DFT results

Q: What does ωB97M-V//ωB97X-D3(BJ) give for gaseous GaCp3 (name: tris(cyclopentadienyl)gallium)?
A: The C 2p character of the excess-electron orbital in the relaxed anion is 35 %, the Ga 4p character of the excess-electron orbital in the relaxed anion is 34 %, the Ga 4s character of the excess-electron orbital in the relaxed anion is 25 % and the r_rms (added-electron orbital, anion at its optimized geometry) is 2.5 Å.

Q: What does ωB97M-V//ωB97X-D3(BJ) give for gaseous W(CO)5(PMe3) (name: pentacarbonyl(trimethylphosphine)tungsten) (remark: more diffuse functions might bind the anion more)?
A: The C 2p character of the excess-electron orbital in the relaxed anion is 57 %, the O 2p character of the excess-electron orbital in the relaxed anion is 24 %, the P 3s character of the excess-electron orbital in the relaxed anion is 6 %, the fraction of the excess-electron orbital not spanned by the occupied free-atom shells at the anion equilibrium geometry is 9 % and the r_rms (added-electron orbital, anion at its optimized geometry) is 3.0 Å.